| Formula | Space group | Theory | Remark | Alloy formation enthalpy from the P-31m parent compounds CaRu2O6 and CaRu2S6 [meV atom⁻¹] |
|---|---|---|---|---|
| Ru2CaS4O2 | #5 | SOGGA | doubtful: it includes the strain energy of another functional's geometry | 122.0 |